First-principles data

SevenNet-l3i5 (machine-learned potential) run on Al1 B2 Ga1 N4 (Cm) finished: formation energy = -0.76 eV per atom
hybrid DFT (HSE06) run on Bi4 Ge1 Sn1 Zn2 (I-4) finished: formation energy = 0.07 eV per atom
DFT-PBEsol run on YNbSn intermetallic (P4/nmm) finished: formation energy = -0.51 eV per atom
r2SCAN+D3(BJ) run on At8 Cd3 Mg1 (I-42m) finished: formation energy = -0.88 eV per atom
DFT-PBEsol run on Mg4 Se3 Te1 (P-43m) finished: formation energy = -1.10 eV per atom
hybrid DFT (HSE06) run on magnesium metavanadate (Amm2) finished: formation energy = -2.50 eV per atom [measured: MgV2O6 (C2/m): formation enthalpy = -526.19 kcal/mol (298 K)]
r2SCAN+D4 run on KNaTe (potassium sodium telluride) (P-62m) finished: formation energy = -1.17 eV per atom
DFT (r2SCAN) run on AlLaRu2Ge2 (aluminum lanthanum ruthenium germanide) (P4mm) finished: formation energy = -0.50 eV per atom
r2SCAN-L run on Mn3 Mo2 Nb3 Ta3 W1 (Imm2) (remark: doubtful: it includes the strain energy of another functional's geometry) finished: formation energy = -0.10 eV per atom
DFT (r2SCAN) run on RuCoGa2 (P4/mmm) finished: formation energy = -0.27 eV per atom
DFT (r2SCAN) run on Y6InBiO2 (Fm-3m) finished: formation energy = -1.53 eV per atom
rSCAN run on scheelite-type YVO4 (I41/a) (remark: doubtful: it includes the strain energy of another functional's geometry) finished: formation energy = -3.27 eV per atom